compound	case	method	remark	result
Cl interstitial in amorphous In-Ga-Zn-O (In:Ga:Zn = 5:1:6)	E_F − E_CBM = 0, Δμ = 0 with respect to ½Cl2	HISS	a learned potential made the glass; not checked against measurements	standard deviation of the site-dependent formation energy for the charge state q = -1 0.28 eV
a-In2O3 with interstitial Cl	E_F − E_CBM = 0, Δμ = 0 with respect to ½Cl2	HISS	a learned potential made the glass; not checked against measurements	standard deviation of the site-dependent formation energy for the charge state q = -1 0.38 eV
substitutional N on the O site in amorphous Ga-Zn-O (Ga:Zn = 5:1)	E_F = E_C, with ½N2 and ½O2 as reference states	r²SCAN	a learned potential made the glass; not checked against measurements, and a related check on crystals missed; a single hole may be bound too weakly	standard deviation of the site-dependent formation energy for the charge state q = 0 0.16 eV
oxygen vacancy in amorphous InGaZnO4 (cooling rate 3 K/ps)	E_F − E_CBM = 0, Δμ = 0 with respect to ½O2	HSE06	a learned potential made the glass; not checked against measurements	standard deviation of the site-dependent formation energy for the charge state q = +2 0.72 eV